Simulation summary

Task: estimate the TPSS result for BaSrCa2O4 in Cmmm (remark: doubtful: the cell and its end members may not have kept one structure).
Answer: excess enthalpy over a mechanical mixture of Cmmm BaSr3O4 and Cmmm BaCa3O4 44.93 meV per atom